Compound	Case	Theory	Remark	Orders of magnitude by which uptake on Cu(111) is faster than on SiO₂ at 150 °C	Orders of magnitude by which uptake on Cu(111) is faster than on SiO₂ at 250 °C
pristine Cu(111) compared to a-SiO₂ with a surface OH density of 4.1 per nm²	initial uptake of pentakis(dimethylamido)tantalum after the inhibitor (dimethylamino)trimethylsilane (100 Pa; a full layer wherever it stays), precursor at 10 Pa	transition-state theory on r2SCAN+rVV10 (no better than guessing on published processes)	this method missed its lab check on sticking probabilities; first steps on ideal surfaces, not a film's selectivity; one patch of a glass that a learned potential made; the slab has a lower form; this approach missed its lab check on selectivity; uptake on Cu(111) may be too high; uptake on SiO2 may be too high	39.3	33.4